DFT results

Formula & Symmetry & Case & Method & Remark & Result \\
\hline
polar orthorhombic HfO$_2$ & Pca2$_1$ & tungsten substitutional on hafnium, charge 0, spin 1, about C1 symmetry, nucleus: Hf with 7 O at 2.04 to 2.24 Å, 3.43 Å from the atom with the most spin & DD-PBE0 on HSE06 geometries & the electron may be partly the host's own & Voronoi spin population of the atom 0.004 electrons \\
CH$_2$NCH on Al-terminated Ni$_2$Al$_3$(10$\bar{1}$1) & - & - & rev-vdW-DF2 & - & adsorbate net charge from Bader charge analysis -1.68 e; Δφ on adsorption at 1.21 nm² per adsorbate 0.00 eV; wavenumber of the stiffest harmonic adsorbate mode 3003 cm^-1 \\